Calculated properties

θ-CuAl₂(001) (Al-terminated)/α-quartz SiO₂(0001) (O-terminated) CSL interface with S in place of Cu, solute occupying the most open Cu site, one per 1.08 nm², surface cells matched 3:5, rotated by 15°, SiO₂ strained 3.5% and -0.4%
functional: DFT (r2SCAN)
remark: not checked against measurements; an idealized interface, with no sites tried inside the SiO2; the partner has distorted; the solute relaxes over 1 Å off that site
segregation energy from its most stable form, off the lattice sites beside an empty Cu site, in bulk CuAl2 (negative if bound): -2.39 eV